DFT results

Ca2Ir4ZnAs3 (P-4m2)
functional: r²SCAN
orbital-resolved DOS at E_F for Ca 3d (eV⁻¹ per Ca atom): 0.35
orbital-resolved DOS at E_F for Ir 5d (eV⁻¹ per Ir atom): 0.51
orbital-resolved DOS at E_F for Zn 3d (eV⁻¹ per Zn atom): 0.015
orbital-resolved DOS at E_F for As 4s (eV⁻¹ per As atom): 0.021
orbital-resolved DOS at E_F for As 4p (eV⁻¹ per As atom): 0.43

La3BC2Br2 (Pnma)
functional: r²SCAN
orbital-resolved DOS at E_F for La 5d (eV⁻¹ per La atom): 0.29
orbital-resolved DOS at E_F for La 4f (eV⁻¹ per La atom): 0.045
orbital-resolved DOS at E_F for B 2p (eV⁻¹ per B atom): 0.096
orbital-resolved DOS at E_F for C 2p (eV⁻¹ per C atom): 0.042
orbital-resolved DOS at E_F for Br 4p (eV⁻¹ per Br atom): 0.013